We ran r2SCAN+rVV10 on SbTe2 [C2/m] and found that its theoretical density is 5.89 g/cm3 and its cohesive energy of the solid is 2.67 eV/atom.
We ran r²SCAN on Mg2Ni4GaBi [P4/mmm] and found that its theoretical density is 8.32 g/cm3, its cohesive energy of the solid is 3.51 eV/atom and its D(E_F) is 0.56 per eV per atom.
When Mn6O7 [P-1] is calculated with r²SCAN, the theoretical density is 5.18 g/cm3, the E_hull (compound itself excluded from the hull) is 61 meV/atom and the cohesive energy of the solid is 4.96 eV/atom.
We ran GGA-PBE on KCrVF6 [F-43m] and found that its theoretical density is 3.31 g/cm3 and its cohesive energy of the solid is 4.59 eV/atom.
We ran r²SCAN on Si3O4F4 [I-42d] and found that its theoretical density is 2.06 g/cm3, its E_hull (compound itself excluded from the hull) is 15 meV/atom and its cohesive energy of the solid is 5.80 eV/atom.
When Pd3S4Cl2 [C2/m] is calculated with r2SCAN+rVV10, the theoretical density is 4.73 g/cm3, the E_hull (compound itself excluded from the hull) is 30 meV/atom and the cohesive energy of the solid is 3.60 eV/atom.
We ran GGA-PBE on Ti3Co5B2 [P4/mbm] and found that its theoretical density is 7.03 g/cm3, its E_hull (compound itself excluded from the hull) is -31 meV/atom, its cohesive energy of the solid is 5.91 eV/atom and its D(E_F) is 0.64 per eV per atom.
When BaMgZnSb2 [I-4m2] is calculated with r²SCAN, the theoretical density is 5.35 g/cm3, the E_hull (compound itself excluded from the hull) is 41 meV/atom and the cohesive energy of the solid is 2.84 eV/atom.